First-principles data

* TaBiPb2O6 (C2/m): PBEsol hole effective mass (harmonic mean over directions) 0.473 m₀
* AlGa4N2P3 (R3m): PET-OMat-S (machine-learned potential) G_VRH 54.19 GPa, isotropic Young's modulus in the Voigt–Reuss–Hill (VRH) scheme 136.8 GPa, elastic stiffness coefficient c11 164.5 GPa, elastic stiffness coefficient c12 57.61 GPa, elastic stiffness coefficient c13 51.23 GPa, elastic stiffness coefficient c33 220.7 GPa